First-principles data

scalar-relativistic PBE0 gives an isolated pair of neutral F and Cr atoms (lowest electronic state found, relative to the separate atoms) (remark: not checked against measurements) an interaction energy ΔE_int at 0.125 Å of 10605.9 eV, an interaction energy ΔE_int at 0.15 Å of 7708.6 eV, an interaction energy ΔE_int at 0.2 Å of 4406.0 eV, an interaction energy ΔE_int at 0.25 Å of 2731.4 eV, an interaction energy ΔE_int at 0.3 Å of 1815.9 eV and an interaction energy ΔE_int at 0.35 Å of 1274.3 eV.
rev-vdW-DF2 predicts that the reaction 4/3 AlH3(N(CH3)3)(g) + 2 MoOCl3(g) → Mo(s) + MoO2Cl2(g) + 4/3 AlCl3(g) + 4/3 N(CH3)3(g) + 2 H2(g) (remark: this method missed its lab check, putting depositions too far uphill) has a reaction energy without zero-point or thermal corrections of -3.64 eV, a ΔG at 200 °C with each gas at 1 bar of -4.77 eV, a ΔG at 300 °C with each gas at 1 bar of -4.99 eV and a ΔG at 400 °C with each gas at 1 bar of -5.20 eV.
HSE06-D3//r2SCAN+rVV10 gives atomic F adsorbed on amorphous SiO2 with 2.1 OSiMe3 and 2.1 OH per nm² (adsorbate loading of 0.69 per nm²) (remark: not checked against measurements; one small patch, and a learned potential made the glass; the surface is metastable, as it has a lower form; at best metastable, as a reacted form is lower in r2SCAN+rVV10; a bond of the surface opens) an adsorption energy E_ads (negative = exothermic) of -1.49 eV and a binding energy relative to ½ F₂ (negative = more stable than ½ F₂) of -0.71 eV.
rev-vdW-DF2//r2SCAN+rVV10 gives the reaction Si(nPr)(OMe)3 → C6H15O3Si* + H* (by C-H scission; Si(nPr)(OMe)3 = trimethoxy(propyl)silane) on clean Ru(0001) (1.01 nm² supercell) (remark: not checked against measurements) a ΔE, separated reactants → adsorbed products, annealed surface of -1.81 eV.
ωB97M-V//ωB97X-D3(BJ) predicts that the gas-phase dissociative electron attachment e⁻ + MgCl(OEt) → Mg(OEt)⁻ + Cl (remark: not checked against measurements) has a thermochemical onset at 0 K of 3.60 eV.
binary-encounter-Bethe (BEB) theory on Hartree-Fock orbitals with an ωB97M-V threshold gives gaseous IrMe (name: methyliridium) (remark: not checked against measurements; Hartree-Fock's electronic state may differ from DFT's) a Maxwellian electron-impact ionization rate coefficient at Te = 2 eV of 4.9e-16 m³/s, a Maxwellian electron-impact ionization rate coefficient at Te = 3 eV of 3.2e-15 m³/s, a Maxwellian electron-impact ionization rate coefficient at Te = 5 eV of 1.7e-14 m³/s and a Maxwellian electron-impact ionization rate coefficient at Te = 10 eV of 7.7e-14 m³/s.
DFT-HSE06 predicts that the nitrogen-on-oxygen substitutional defect in amorphous indium-gallium-zinc oxide (In:Ga:Zn molar ratio of 1:1:2) (O site, first coordination shell in the undefected structure: 2 Ga (1.86, 1.88 Å) + 1 Zn (1.99 Å)) (remark: a learned potential made the glass; not checked against measurements, and a related check on crystals missed; the RPA puts such levels lower in energy; one site in one model; includes a lasting rearrangement of the glass) has a (1-/1+) level's depth below the conduction band minimum of 1.19 eV.
HSE06 (relaxed in HSE06) + transition-state theory with r2SCAN prefactors gives an O vacancy in amorphous Ga-Zn oxide (Ga:Zn = 2:1) (168-atom sample no. 2) (remark: a learned potential made the glass; not checked against measurements) a log10 of the defect diffusion coefficient in cm²/s for charge state +2 at 100 °C of -22.1, a log10 of the defect diffusion coefficient in cm²/s for charge state +2 at 200 °C of -17.5, a log10 of the defect diffusion coefficient in cm²/s for charge state +2 at 300 °C of -14.4 and a log10 of the defect diffusion coefficient in cm²/s for charge state +2 at 400 °C of -12.3.